Task: estimate the r2SCAN molecular dynamics result for one impact of a neutral 5 eV O atom on restructured bare β-Si3N4(0001) surface (normal incidence, aim offset 0.1 Å from the highest Si atom, miss distances 0.10 Å from Si 0.6 Å under the top and 1.66 Å from N at the top, slab 0 K) (remark: the total energy wasn't well conserved; one trajectory, not a mean).
Answer: kinetic energy of the atoms that stay (at the run's end, after 240 fs) 2.83 eV, gain in potential energy (at the run's end, after 240 fs) -1.03 eV and energy carried off by the damping that stands for the surrounding solid (at the run's end, after 240 fs) 3.48 eV